Calculated properties

a free-standing (100) film of 7 cation layers cut from antipolar orthorhombic (Pbca) ZrO2, indexed on a 10.1 × 5.3 × 5.1 Å cell, bare; r2SCAN+rVV10 (remark: not checked against measurements); vacuum-level difference ΔE_vac between the two sides (absolute value): 0.18 eV
reaction Mo((CH3)3CN)2(N(CH3)2)2* → Mo(CH3C(CH2)(CH3)N)((CH3)3CN)(N(CH3)2)2* + H* on Si-terminated tetragonal MoSi2(112) precovered with 2.4 N(CH3)2 per nm², surface cell area 1.65 nm²; harmonic transition-state theory on rev-vdW-DF2 (remark: this method missed its lab check on clean surfaces' barriers; the layer rearranges into a higher form than its reference, and a lower one may exist; may be too fast, as any rise to the separated fragments isn't counted); log10(k1/s⁻¹), forward step, T = 200 °C: -5.1; log10(k1/s⁻¹), forward step, T = 300 °C: -2.1; log10(k1/s⁻¹), forward step, T = 400 °C: 0.0; log10 of the reactive sticking coefficient at 300 °C, neglecting site blocking by the layer: -7.8
an O vacancy with added NH near the interface of nitrided SiO2 on the polar faces of 4H-SiC, 0.9 Å into the amorphous SiO2 from interface 1, the Si face, (0001), of 4H-SiC against nitrided SiO2; DFT-r2SCAN (remark: one site in one model; a metastable level in HSE06; the passivant doesn't stay bonded at the defect; includes a wider rearrangement of the stack; its rebonding leaves an atom further out short of a bond; the same calculation in HSE06 missed its lab check); +2/+1 CTL referenced to the 4H-SiC VBM: 0.57 eV; +1/0 CTL referenced to the 4H-SiC VBM: 0.37 eV
CH₃C(CH)(O)O(a) → CH₃C(C)(O)O(a) + H(a) on the Ir(100) facet; harmonic transition-state theory on optB88-vdW//rev-vdW-DF2 (remark: the same calculation in rev-vdW-DF2 missed its lab check on barriers); log10(k1/s⁻¹), forward step, T = 200 °C: 5.7; log10(k1/s⁻¹), forward step, T = 300 °C: 7.1; log10(k1/s⁻¹), forward step, T = 400 °C: 8.0; log10(k_rev/s⁻¹) at 300 °C, per site at unit coverages: 7.0
Nb(CH₃)₃Cl₂ + HI → Nb(CH₃)₃ClI + HCl (gas-phase protonolysis); CCSD(T)//ωB97X-D3(BJ) (remark: the same calculation in ωB97M-V missed its lab check on activation energies; its basis overbinds saddles with such heavy atoms, so the barrier is probably too low); enthalpy barrier at 298 K with respect to the free reactants on the singlet potential energy surface: 47.1 kJ mol⁻¹
amorphous multicomponent oxide with In, Ga and Zn cations in a mole ratio of 5:1:3, Zn atom (bonded to 4 O; 3.11 Å from the defect) at interstitial H (charge -1; as a hydroxyl; nearest metals Zn at 2.5 Å, Zn at 2.8 Å, In at 2.8 Å, In at 2.8 Å and Zn at 2.8 Å); LAK on r2SCAN geometries (remark: such values missed their lab check; a learned potential made the glass; it may ionize in a larger cell; metals trap two of the electrons, and in HSE06 such forms are almost never as stable as charge +1; includes a lasting rearrangement of the glass; the sign means little, as η is near 1); ⁶⁷Zn NQCC (C_Q): -17.8 MHz
wurtzite gallium nitride (P6₃mc), Ru incorporated on the Ga sublattice (RuGa), charge 0, spin 1/2, about Cs symmetry, nucleus: Ga with 4 N at 1.94 to 1.95 Å, 3.24 Å from the atom with the most spin, mean of 2 alike; DD-PBE0 on HSE06 geometries (remark: the isotropic part lacks core polarization); Fermi contact term for ⁶⁹Ga: 60.1 MHz; axial hyperfine coupling constant b of ⁶⁹Ga (with A∥ = a + 2b): 2.30 MHz
amorphous In₂O₃, O atom (bonded to 3 In; 3.03 Å from the defect) at an O vacancy (charge 0; the missing O was bonded to 3 In; nearest metals In at 1.9 Å, In at 2.0 Å, In at 2.3 Å, In at 2.5 Å and In at 3.4 Å); LAK on r2SCAN geometries (remark: such values missed their lab check; a learned potential made the glass; it may ionize in a larger cell; includes a lasting rearrangement of the glass); nuclear quadrupole coupling constant C_Q of ¹⁷O: 3.65 MHz
interstitial oxygen in amorphous indium zinc oxide (In:Zn = 5:1), at a site where it sits at charge 0 as a peroxide ion, one O bonded to Zn at 2.02 and 2.04 Å and In at 2.26 Å, the other O to In at 2.14 and 2.15 Å; DD-PBE0 (remark: a learned potential made the glass; not checked against measurements, and a related check on crystals missed; a single hole may be bound too weakly; one site in one model; includes a lasting rearrangement of the glass); (0/1−) defect level below the bottom of the conduction band: 1.03 eV; (1−/2−) defect level below the bottom of the conduction band: 0.57 eV; (0/1−) defect level above the top of the valence band: 1.51 eV; (1−/2−) defect level above the top of the valence band: 1.96 eV
gaseous Y(NHMe)3, name: tris(methylamido)yttrium; binary-encounter-Bethe (BEB) theory on Hartree-Fock orbitals with an ωB97M-V threshold (remark: not checked against measurements); Maxwell-averaged electron ionisation rate coefficient ⟨σv⟩ at Te = 2 eV: 9.2e-16 m³/s; Maxwell-averaged electron ionisation rate coefficient ⟨σv⟩ at Te = 3 eV: 5.8e-15 m³/s; Maxwell-averaged electron ionisation rate coefficient ⟨σv⟩ at Te = 5 eV: 3.2e-14 m³/s; Maxwell-averaged electron ionisation rate coefficient ⟨σv⟩ at Te = 10 eV: 1.5e-13 m³/s
Cu (Fm-3m), open step along [11-2] on the (111) surface, unreconstructed, one layer high; r2SCAN+rVV10 on rescaled PBEsol geometries (remark: not checked against measurements; not resolved from the numerical error); step interaction parameter A (E_int/L = A/w² for step length L and terrace width w): 101 meV Å
amorphous oxide of Ga and Zn in the atomic ratio 2:1, Ga atom (bonded to 4 O; 3.82 Å from the defect) at an O vacancy (charge +2; the missing O was bonded to 3 Ga; nearest metals Ga at 1.7 Å, Ga at 1.9 Å, Ga at 2.5 Å, Ga at 3.3 Å and Zn at 3.3 Å); DFT-r2SCAN (remark: not checked against measurements; a learned potential made the glass; includes a lasting rearrangement of the glass; without the cell's charged background, about 0.2 eV higher per unit of positive charge; with the core hole its sign may differ); ΔEB(Ga 1s, initial state) with respect to the pristine-film Ga average: -0.20 eV; Ga 1s binding energy shift without final-state effects, relative to the same atom in the absence of the defect: 0.02 eV
amorphous oxide of Ga and Zn in the atomic ratio 5:1, Ga atom (bonded to 4 O; 3.94 Å from the defect) (the higher in coupling of 2 such) at an O vacancy (charge +2; the missing O was bonded to 3 Ga; nearest metals Ga at 2.1 Å, Ga at 2.6 Å, Ga at 2.7 Å, Ga at 2.9 Å and Ga at 3.8 Å); HSE06 on r2SCAN geometries (remark: such values missed their lab check; a learned potential made the glass; includes a lasting rearrangement of the glass); C_Q(⁷¹Ga): 24.5 MHz
ordered GeSe₀.₂₅S₀.₇₅ (P1̄), Ta at an interstitial site (Taᵢ), chemically ordered alloy; DD-RSH-CAM (remark: this charge state isn't settled); dNN(Ta–S) at q = -2: 2.50 Å
the gas-phase dissociation LaH(tBu)2 → La(tBu)2 + H; ωB97M-V//ωB97X-D3(BJ) (remark: not checked against measurements); BDE at 0 K: 3.04 eV
Ti (titanium) (P6₃/mmc), substitutional Cd on the Ti site at the maximum of the generalized stacking fault energy (GSFE) curve for 1/3[1̄21̄0] slip on the (101̄0) plane; DFT-r2SCAN (remark: this method probably overstates the magnetism); nearest-neighbour distance of Cd at the site closest to the fault plane: 2.771 Å; distance between Cd and its closest neighboring atom, far from the fault: 2.902 Å
amorphous oxide of In and Ga in the atomic ratio 1:5, O atom (bonded to 4 Ga; 3.86 Å from the defect) at interstitial H (charge -1; as H on metal; nearest metals Ga at 1.5 Å, Ga at 2.7 Å, Ga at 2.8 Å, Ga at 2.9 Å and Ga at 3.1 Å); DFT-r2SCAN (remark: such values missed their lab check; a learned potential made the glass; usually not the lowest form at this charge); nuclear quadrupole coupling constant C_Q of ¹⁷O: 2.54 MHz; EFG asymmetry parameter η: 0.42
an antiparallel bilayer of GaSe-type AlS on PtS2 in AbC BaaB stacking, sites lettered from the bottom, anions in capitals, strained to a common lattice; DFT (LDA) (remark: not checked against measurements); energy relative to AbC AccA stacking: 5.59 meV per unit cell; interlayer distance between facing atomic planes: 2.926 Å; electrostatic potential of the top vacuum region relative to the bottom one: 176.5 mV; frequency of the shearing vibration between rigid layers: 20.6 cm⁻¹; layer-breathing mode (LBM) frequency for rigid layers: 36.2 cm⁻¹
HfB₂ (hafnium diboride) (P6/mmm), Zn in solid solution, chemical potentials bounded by the elemental phases or spontaneous vacancy formation, competing compounds not considered; RPBE on r2SCAN geometries (remark: the same calculation in r2SCAN missed its lab check; may not be converged with the cell's size; this route is in doubt); activation energy for Hf-vacancy-mediated diffusion at equilibrium under Hf-rich conditions, referenced to the most stable site: 11.90 eV; equilibrium activation energy for diffusion by the Hf vacancy mechanism, relative to its most stable site (B-rich limit): 6.29 eV
V2N (P-31m), dissolved Sn, rich limits set by the pure elements or spontaneous vacancies, ignoring other compounds; PBEsol on r2SCAN geometries (remark: not checked against measurements); equilibrium activation energy for diffusion by the interstitial mechanism, relative to its most stable site (V-rich limit): 5.39 eV; equilibrium activation energy for diffusion by the interstitial mechanism, relative to its most stable site (N-rich limit): 7.08 eV
first intermediate in the aqueous cleavage of the Ge-Ge bond of Ge(GeH3)(OH)2-GeH3 (a cluster model of germanium) by HF, 6 further explicit waters, etchant at 1 mol/L, associative path; at this point: adduct; B3LYP-D4/C-PCM; interatomic distance r(Ge-Ge) for the bond to the departing group: 2.439 Å; Ge–F distance to the incoming group: 2.115 Å; angle of the new bond relative to the bond to the leaving group: 83 °
ZB indium phosphide, O incorporated on the P sublattice complexed with O incorporated on the P sublattice (OP–OP), spin-1/2 center with charge +1, near-Cs symmetry; r2SCAN on HSE06 geometries (remark: this charge is never the stable one); total spin population on the In atoms: 0.45 electrons; total spin population on the O atoms: 0.14 electrons; total spin population on the P atoms: 0.41 electrons
β-silicon nitride, C incorporated on the Si sublattice complexed with Ti incorporated on the Si sublattice (CSi–TiSi), charge -1, spin 1/2, about Cs symmetry, nucleus: Ti with 5 N at 1.93 to 2.42 Å, part of the defect and with the most spin; PBEsol on HSE06 geometries (remark: transition-metal guests' couplings missed their lab check; the orbital term is left out, and may be large); A_dip(⁴⁷Ti) (A∥ = A_iso + 2A_dip): -11.7 MHz
InGaZnO4 (R3m) with Mn on 11.1% of the In sites (1.4×10²¹ cm⁻³), crystal with Ga and Zn in separate layers, periodic array of neutral dopants, at the undoped r2SCAN lattice, no spin-orbit coupling; HSE06 on r2SCAN geometries (remark: not checked against measurements); change in VBM energy due to doping, with the host atom cores as reference: 0.007 eV; unfolded weight at the valence band edge Ev: 96 %; Mn-projected weight of the valence-band edge: 0.2 %; VB edge exchange splitting (minority spin minus majority spin): 0.000 eV; CBM shift upon doping, with host-core alignment: 0.086 eV; fraction of spectral weight preserved at the conduction band edge: 99 %
interstitial hydrogen in amorphous Ga₂O₃; r2SCAN + transition-state theory (remark: a learned potential made the glass; the activation energy is too high, to judge by measurements); sample-to-sample σ of the diffusion activation energy Ea(D), charge +1, temperature range 100–400 °C: 0.20 eV
breaking of the Si-O bond in a cluster model of SiO₂, Si(OH)₂F-OSi(OH)₃, on reaction with HF₂⁻ in the aqueous phase, associative attack at 1 molar etchant, with 4 more water molecules included explicitly; ωB97M-V/SMD//B3LYP-D4 (remark: this method missed its lab check; the vibrations don't confirm a saddle); electronic energy ΔEel of the second TS (H transfer with rupture of the Si–O bond) referenced to the infinitely separated reactants: -49.1 kJ mol⁻¹
the gas-phase dissociative electron attachment e⁻ + RuH(iPr-amd)(CO)2 → Ru(iPr-amd)(CO)2 + H⁻, iPr-amd: N,N'-diisopropylacetamidinato; PBE0-D3(BJ)//ωB97X-D3(BJ) (remark: not checked against measurements); thermochemical reaction threshold ΔE(0 K): 2.12 eV
zinc-blende GaP (F-43m), Nb on Ga's site, net spin 2 μB at charge 0 and 1 μB at charge -1; HISS (remark: the spin is unsure; such values missed their lab check); vertical absorption energy for exciting an electron from the defect at charge -1 to the conduction band: 0.13 eV; vertical PL energy, valence band hole captured by the defect at q = -1: 2.41 eV
theta-alumina (C2/m), F incorporated on the O sublattice complexed with Hf incorporated on the Al sublattice (FO–HfAl), charge -1, spin 1/2, on the O site with 3 Al at a mean 1.83 Å and the Al site with 6 O at a mean 1.93 Å, about C1 symmetry, nucleus: Al with 6 O at 1.85 to 1.98 Å, 3.15 Å from the atom with the most spin; DD-PBE0 on HSE06 geometries (remark: the isotropic part lacks core polarization); a_iso(²⁷Al): 28.4 MHz; axial part b of the aluminum-27 hyperfine interaction (A∥ = A_iso + 2b): 1.11 MHz
bare (110)-oriented molybdenum surface, N atom (bonded to 2 C and Hf, and to Mo of the surface) of intact adsorbed HfCp(NMe2)3, adsorption density 0.89 nm⁻²; RPBE ΔSCF on r2SCAN+rVV10 geometries (remark: its lab check passed, but had no case like this; partly dissociated, with a bond stretched by over 18%); N 1s binding energy (referenced to the Fermi level, calibrated to one measured line): 398.51 eV
an intermediate of the gas-phase ligand exchange ScBr3 + In(CH3)3 → Sc(CH3)Br2 + In(CH3)2Br, singlet, with both the old and the new bonds; ωB97X-D3(BJ); Sc-Br bond length (bond that breaks during the reaction): 2.52 Å; Sc–Br Mayer BO (bond cleaved in the reaction): 0.81; In-C bond length (bond that breaks during the reaction): 2.34 Å; In–C Mayer BO (bond cleaved in the reaction): 0.41; Sc-C bond distance (bond that forms during the reaction): 2.25 Å; Sc-C Mayer bond order (bond formed by the reaction): 0.72
TiAl₃ (titanium trialuminide) (I4/mmm), Sc incorporated on the Al sublattice (ScAl), most stable of the symmetry-inequivalent sites; RPBE on r2SCAN geometries (remark: not checked against measurements); Sc impurity formation energy, referenced to bulk Sc and bulk Al: 0.52 eV